First-principles data

r²SCAN + Boltzmann transport with a constant mean free path predicts that aurostibite (AuSb₂) (crystal structure from r2SCAN) (remark: not checked against measurements) has an orbital MR (B ⊥ I, Bλ = 100 T nm, three-axis average) of 1.8 %, an orbital MR (B ⊥ I, Bλ = 1000 T nm, three-axis average) of 41 %, an orbital Δρ/ρ (B ∥ I, three-axis average, Bℓ = 100 T nm) of 1.0 % and an orbital Δρ/ρ (B ∥ I, three-axis average, Bℓ = 1000 T nm) of 23 %.

r2SCAN meta-GGA predicts that a Ga atom (bonded to 4 O; 3.26 Å from the defect) at interstitial H (charge -1; as H on metal; nearest metals In at 1.8 Å, Ga at 2.4 Å, Zn at 2.6 Å, Zn at 2.7 Å and Ga at 3.3 Å) in amorphous In-Ga-Zn-O (In:Ga:Zn = 1:1:4) (remark: not checked against measurements; a learned potential made the glass; usually not the lowest form at this charge; without the cell's charged background, about 0.2 eV higher per unit of positive charge; with the core hole its sign may differ) has an initial-state contribution to the Ga 1s binding energy shift from the average over Ga atoms in the defect-free film of -0.27 eV and a defect-induced initial-state shift in the Ga 1s binding energy of the same atom of 0.00 eV.

TASK predicts that a vacant O site near the interface of orthorhombic-phase Hf₀.₅Zr₀.₅O₂(100) on amorphous SiO₂ (at a depth of 0.6 Å in amorphous SiO₂ from interface 1, with 1 Hf and 1 Si nearest neighbors) (remark: one site in one model; a metastable level in HSE06; the same calculation in HSE06 missed its lab check) has an ε(+1/0) above the valence band of orthorhombic-phase Hf₀.₅Zr₀.₅O₂ of 2.33 eV.

harmonic transition-state theory on rev-vdW-DF2 gives the loss of one Cl atom from adsorbed CoCl₂ to the Co/Si-terminated CoSi₂(110) surface, leaving CoCl* and Cl* (remark: this method missed its lab check on barriers; it probably has a faster way to split) a log10(k1/s⁻¹), forward step, T = 200 °C of 11.1, a log10(k1/s⁻¹), forward step, T = 300 °C of 11.6, a log10(k1/s⁻¹), forward step, T = 400 °C of 11.9, a log10 kb (s⁻¹ per site, unit coverages) at 300 °C of 3.5 and a log10 of the reactive uptake coefficient per gas-surface collision at T = 300 °C of 0.0.

HSEsol gives the Va_Mg–Hᵢ center in rock-salt MgO (ground-state configuration in each charge state) (remark: the supercell may bias an open shell's anisotropy; not checked against measurements) a minimum dE_f/dε over defect orientations for biaxial tensile strain in the (001) plane, charge state 0 of -79 meV/%, a biaxial strain coefficient of the defect formation energy ((001) plane, tensile positive), highest value over all orientations, charge state 0 of 3 meV/%, a lowest slope of formation energy vs. tensile strain among defect orientations, uniaxial stress along [110], charge 0 of -37 meV/% and a dE_f/dε for uniaxial stress ∥ [110] (ε > 0 in tension, q = 0, max. over orientations) of 1 meV/%.

PW6B95-D3(BJ)//ωB97X-D3(BJ) predicts that the gas-phase reaction MoOCl4 + B(OH)(OSiH3)2 → Mo(OB(OSiH3)2)(OH)Cl4 (second reactant: a molecular model of boron's hydroxyl; surface modeled: silica) (remark: not checked against measurements) has an enthalpy change from reactants to products at 298 K of 55.8 kJ/mol.

r²SCAN+rVV10//rev-vdW-DF2 predicts that the loss of one H atom from adsorbed CH₃CHCH to the N/Ti-terminated TiN(100) surface, leaving CH₃CCH* and H* (remark: the same calculation in rev-vdW-DF2 missed its lab check) has an Ea from the adsorbed reactant of 1.68 eV.

CCSD(T)//ωB97X-D3(BJ) predicts that the gas-phase ion-pair dissociation e⁻ + Si₂Cl₆ → Si(SiCl₃)Cl₂⁺ + Cl⁻ + e⁻ (remark: not checked against measurements) has a thermodynamic threshold (T = 0 K) of 8.62 eV.

r²SCAN+rVV10 on rescaled rev-vdW-DF2 geometries predicts that N in place of one Rh atom 3.3 Å below the Si-terminated MnP-type RhSi(011) surface (axes b < a < c, N relaxes off the site) (remark: the same calculation in rev-vdW-DF2 missed its lab check on pure metals) has an E_form(N_Rh) with respect to NH₃(g) − 3/2 H₂(g) and solid Rh of 3.58 eV.

ωB97M-V/SMD//B3LYP-D4 gives the first intermediate in the aqueous cleavage of the Si-O bond of Si(OH)3-OH by water (helped by H3PO4) (3 further explicit waters, etchant at 1 mol/L, associative path; at this point: adduct) a Si-O Wiberg bond order (bond to the leaving group) of 0.44, an IAO atomic charge at the Si centre of 1.90 e and an IAO atomic charge on the departing O atom of -0.71 e.

ωB97M-V/SMD//B3LYP-D4 predicts that the hydrolytic cleavage of the Si–N bond in water, aided by H₃PO₄, at a SiH-NH vertex of the otherwise H-capped Si₄(NH)₆ cage used to model silicon nitride (3 added explicit waters, c(etchant) = 1 mol/L, along the associative path) (remark: this method missed its lab check; no saddle was found, so a constrained structure stands in for it) has an electronic energy of the Si–O bond-forming first transition state with respect to the separated reactants of -45.6 kJ/mol.

r2SCAN meta-GGA gives wz-AlN:Mg,Si with 4.17% Mg and 4.17% Si as percentages of all cation sites (0 GPa, Al₄₄Mg₂Si₂N₄₈ quasirandom supercell, single configuration, one polar domain) (remark: not checked against measurements) a 33 component of the piezoelectric stress tensor e of 1.45 C/m2, a 31 component of the piezoelectric stress tensor e of -0.57 C/m2, a 15 component of the piezoelectric stress tensor e of -0.30 C/m2 and an effective thin-film piezoelectric coefficient e31,f of -0.98 C/m2.

DFT-LDA predicts that polar orthorhombic ZrO₂ (space group 29) with cation-site Y at 6.25% and compensating O vacancies on 1.56% of the O sublattice (lattice-matched to the polar phase's (001) plane under -3% biaxial strain, own minimum-energy orientation, cation disorder from a single Zr₃₀Y₂O₆₃ SQS) (remark: not checked against measurements) has a shortest pseudocubic lattice parameter of 4.881 Å, a bpc (apc ≤ bpc ≤ cpc) of 5.064 Å and a length of the longest pseudocubic cell edge of 5.289 Å.

harmonic transition-state theory on r²SCAN+rVV10//rev-vdW-DF2 gives SiF₂CH₃* decomposition to SiFCH₃* + F* on the Si termination of C49-TiSi₂(021) in the a < c < b cell setting (remark: the same calculation in rev-vdW-DF2 missed its lab check on barriers) a log10(k1/s⁻¹), forward step, T = 200 °C of 2.9, a log10(k1/s⁻¹), forward step, T = 300 °C of 4.6, a log10(k1/s⁻¹), forward step, T = 400 °C of 5.8 and a log10 kb (s⁻¹ per site, unit coverages) at 300 °C of 5.6.

transition-state theory on HSE06-D3(BJ)//r²SCAN+rVV10 gives the reaction Ru(tmm)(CO)3 → Ru(tmm)(CO)2* + CO (Ru(tmm)(CO)3 = tricarbonyl(trimethylenemethane)ruthenium) at a full inhibitor layer of acetic acid (bound by AcOH + OH* → C2H3O2* + H2O; 4.1 per nm²) on OH-terminated amorphous TiO₂ (4.1 OH nm⁻²) (at a gas pressure of 10 Pa, in a 1.46 nm² simulation cell) (remark: not checked against measurements; an unconfirmed saddle; one patch of a glass that a learned potential made; with estimated vibrations) a log10 of the net rate per site in s⁻¹ at 150 °C, for this reaction in the absence of competing ones of -14.0, a log10 of the net rate per site in s⁻¹ at 250 °C, for this reaction in the absence of competing ones of -11.5 and a log10 of the net rate per site in s⁻¹ at 350 °C, for this reaction in the absence of competing ones of -9.8.

ωB97M-V//ωB97X-D3(BJ) gives the pre-reactive complex for the protonolysis reaction WCl₆ + N₂H₄ → W(NH₂NH)Cl₅ + HCl in the gas phase (spin singlet) (remark: not checked against measurements) an enthalpy change from the free reactants at 298 K of -39.7 kJ/mol.